Simulation summary

Ti2Pt2SSe7 [P3m1], +1.8% shear strain between [1-100] and [11-20]
functional: PBE+D3(BJ)
D(E) averaged from about 0.4 eV below to about 0.4 eV above EF: 0.329 states/eV per atom
strain energy: 0.957 meV per atom
τ_shear: 0.831 GPa

TaMo3S8 [P-6m2, hexagonal], under biaxial strain of +4.5% in the (0001) plane, other dimensions fixed
functional: GFN1-xTB (tight binding)
remark: doubtful: it relaxed to a cell whose proportions differ from the given one's by over 8%
D(E) averaged from about 0.4 eV below to about 0.4 eV above EF: 0.250 states/eV per atom
strain energy: 40.41 meV per atom
direction-averaged in-plane stress σip (positive for tension): 7.436 GPa

Cu3S4 [Fd-3m], on the lattice of Co3S4
functional: SCAN
D(E) averaged from about 0.4 eV below to about 0.4 eV above EF: 0.666 states/eV per atom

HfWO4 [Pmn2_1, orthorhombic]
functional: PBEsol
D(E) averaged from about 0.4 eV below to about 0.4 eV above EF: 0.349 states/eV per atom